DFT results

Task: estimate the PET-OMAD-S (machine-learned potential) result for InGa$_2$Sb$_3$ in I$\bar{4}$m2.
Answer: shear modulus (Hill average) 22.91 GPa, Young's modulus (Hill average) 58.78 GPa, elastic constant C11 82.14 GPa, elastic constant C12 18.22 GPa, elastic constant C13 34.88 GPa and elastic constant C33 66.20 GPa

Q: What does PET-MAD-S 1.6 (machine-learned potential) give for HfZrTiN3 in P-6m2?
A: The shear modulus (Hill average) is 178.1 GPa, the Young's modulus (Hill average) is 429.0 GPa, the elastic constant C11 is 493.5 GPa, the elastic constant C12 is 109.6 GPa, the elastic constant C13 is 101.9 GPa and the elastic constant C33 is 567.8 GPa.